ωB97X-D3(BJ) predicts that gaseous CoCp(PF3) (name: (cyclopentadienyl)(trifluorophosphine)cobalt) has a distance from the Co centre to the nearest ligand C atom of 2.116 Å, a longest Co(center)–C(ligand) distance of 2.204 Å, an interatomic distance d(Co-P) of 2.085 Å and a Cp–Co–P bond angle of 135 deg. ωB97X-D3(BJ) predicts that gaseous Co(MeCp)(chd)⁺ (doublet, cation of: (1,3-cyclohexadiene)(methylcyclopentadienyl)cobalt) has a distance from the Co centre to the nearest ligand C atom of 2.033 Å, a longest Co(center)–C(ligand) distance of 2.127 Å and a MeCp-Co-chd angle of 164 degrees. ωB97X-D3(BJ) gives gaseous CoCp(CO)(NMe3)⁻ (doublet, in loosely held pieces, anion of: carbonyl(cyclopentadienyl)(trimethylamine)cobalt) a minimum internuclear distance r$_{min}$(Co–C) of 1.687 Å and an interatomic distance d(Co-N) of 4.397 Å.